{"compound": "clean (110) surface of RuAl", "system": "surface Ru atom (bonded to H, 6 Al and 4 Ru, and to C and N of the adsorbate; 0.2 Å above the adsorbate-free surface's top heavy atom) beside reacted Ta(NMe2)5 (split into C8H24N4Ta (on Al and Ru), C2H5N (on Al and Ru) and H (on Ru)), areal coverage of 1.00 per square nanometer", "method": "PBEsol ΔSCF on r²SCAN+rVV10 geometries", "remark": "its lab check passed, but had no case like this; its calibration, in a metal, may not carry over; other products may be lower", "core-level Ru 3d5/2 binding energy (from the Fermi level, calibrated to one measured line) [eV]": 279.55}
{"compound": "O(2×2)/Ru(0001) surface with hcp-site O at 1/4 ML coverage", "system": "surface Ru atom (bonded to O and 9 Ru, and to Si of the adsorbate; 1.2 Å below the adsorbate-free surface's top heavy atom) beside intact adsorbed Si2Cl6, areal coverage of 0.99 per square nanometer", "method": "PBEsol ΔSCF on r²SCAN+rVV10 geometries", "remark": "its lab check passed, but had no case like this; at best metastable, as a reacted form is lower", "core-level Ru 3d5/2 binding energy (from the Fermi level, calibrated to one measured line) [eV]": 279.84, "core-level Ru 3d5/2 binding-energy shift (relative to the substrate's own line) [eV]": -0.16}